Calculated properties

Task: estimate the PBEsol+DMFT result for tetragonal GaMnGe in I4/mmm, #139.
Answer: largest lasting moment of a d shell in the paramagnet 2.369 μB and largest instantaneous moment of a d shell 2.878 μB

Q: What does PBEsol+DMFT give for tetragonal GaNi4Pt4 (100) in I4/mmm, #139 (7.8 Å slab)?
A: The largest lasting moment of a d shell in the paramagnet is 0.570 μB, the largest instantaneous moment of a d shell is 1.045 μB and the mass enhancement of the quasiparticles is 2.002.

Q: What does PBEsol+DMFT give for cubic IrMnZrGe in F-43m, #216?
A: The largest lasting moment of a d shell in the paramagnet is 0.251 μB and the largest instantaneous moment of a d shell is 1.841 μB.

Task: estimate the PBEsol+DMFT result for a vanadium-on-Zr substitution (next to 6 S) in trigonal Zr3S4Se2 in P-3m1, #164 (8.33% V substitution).
Answer: largest lasting moment of a d shell in the paramagnet 1.827 μB and largest instantaneous moment of a d shell 2.338 μB

Q: What does PBEsol+DMFT give for hexagonal SnMn3 in P63/mmc, #194?
A: The largest lasting moment of a d shell in the paramagnet is 2.019 μB and the largest instantaneous moment of a d shell is 2.686 μB.

Task: estimate the PBEsol+DMFT result for orthorhombic Cu2Sr3O5 (010) in Immm, #71 (3.9 Å slab).
Answer: largest lasting moment of a d shell in the paramagnet 0.803 μB and largest instantaneous moment of a d shell 0.928 μB

Q: What does PBEsol+DMFT give for CrCoNi2S4 in P-42m?
A: The largest lasting moment of a d shell in the paramagnet is 1.048 μB, the largest instantaneous moment of a d shell is 1.939 μB and the mass enhancement of the quasiparticles is 1.984.

Task: estimate the PBEsol+DMFT result for Heusler AlNi2Hf in Fm-3m, #225.
Answer: largest lasting moment of a d shell in the paramagnet 0.089 μB, largest instantaneous moment of a d shell 1.013 μB and mass enhancement of the quasiparticles 1.232

Task: estimate the PBEsol+DMFT result for cubic AlMn in Pm-3m, #221.
Answer: largest lasting moment of a d shell in the paramagnet 2.471 μB and largest instantaneous moment of a d shell 2.905 μB

Q: What does PBEsol+DMFT give for hexagonal W3V2N5 in P-6m2, #187?
A: The largest lasting moment of a d shell in the paramagnet is 0.107 μB and the largest instantaneous moment of a d shell is 1.682 μB.

Q: What does PBEsol+DMFT give for orthorhombic CrSr2O3 in Immm, #71?
A: The largest lasting moment of a d shell in the paramagnet is 3.825 μB and the largest instantaneous moment of a d shell is 3.901 μB.

Task: estimate the PBEsol+DMFT result for a Hf-on-Zr substitution (Hf_Zr) (14-fold site) in hexagonal Bi2TiZr6 in P-62m, #189 (8.33% Hf substitution).
Answer: largest lasting moment of a d shell in the paramagnet 0.092 μB and largest instantaneous moment of a d shell 1.643 μB